DFT results

r2SCAN gives a periodically ordered alloy containing 1 Ti_Ru per 16 Ru lattice sites in ruthenium (P63/mmc) (P-6m2 Ru15Ti simulation cell, zero net charge) (remark: good to about 1 Å³) a ΔV per Ti atom vs. the undoped host of 1.8 Å³.

r2SCAN+rVV10 on rescaled r2SCAN geometries predicts that interstitial Br diffusion in trinickel silicide (Pm-3m) (at the energy minimum Br displaces one Si atom and sits on its lattice site) (remark: not checked against measurements; the small cell strains the interstitial, raising its energy; the small cell strains the saddle, raising its energy; reaching this path from the most stable site may cost more) has an activation barrier for 3D migration neglecting zero-point vibrational energy of 0.75 eV and an energy barrier to diffusion in 3D with zero-point vibrational energy from r2SCAN of 0.75 eV.

LAK on r2SCAN geometries predicts that an O atom (bonded to 3 Ga at 1.88 to 2.00 Å) in amorphous In-Ga-Zn oxide (In:Ga:Zn = 1:4:1) (defect-free, quenched sample 3) (remark: such values missed their lab check; a learned potential made the glass) has a ¹⁷O quadrupole coupling C_Q (eQV_zz/h) of 4.13 MHz.

r2SCAN+rVV10 predicts that zb-ZnO with 8.33% of the cations replaced by Li and 4.17% of the O sites left vacant for charge compensation (0 GPa, Zn44Li4O46 quasirandom supercell, single configuration) has a cell volume per cation of 23.46 Å³.